compound, case, theory, remark, "log10 of the pseudo-first-order rate constant in s⁻¹ per free site, from the gas at 1 Torr and 150 °C", "log10 of the pseudo-first-order rate constant in s⁻¹ per free site, from the gas at 1 Torr and 250 °C", "log10 of the pseudo-first-order rate constant in s⁻¹ per free site, from the gas at 1 Torr and 350 °C", "log10 of the unimolecular rate constant in s⁻¹ at 150 °C, adsorbed state to transition state", "log10 of the unimolecular rate constant in s⁻¹ at 250 °C, adsorbed state to transition state", "log10 of the unimolecular rate constant in s⁻¹ at 350 °C, adsorbed state to transition state"
amorphous SiO2 surface with an F coverage of 4.1 nm⁻², "ligand transfer F* + AlH(CH3)2 → H* + AlF(CH3)2, which hands H to a top Si atom (originally bonded to 3 O and 1 F), periodic surface cell, 1.45 nm² in area", transition-state theory on ωB97M-V//r²SCAN+rVV10 with a CCSD(T) cluster correction, "r2SCAN+rVV10 missed its lab check on barriers; a higher saddle may lie on the way; one patch of a glass that a learned potential made; the surface is metastable, as it has a lower form", 0.8, 0.7, 0.7, 4.7, 5.9, 6.8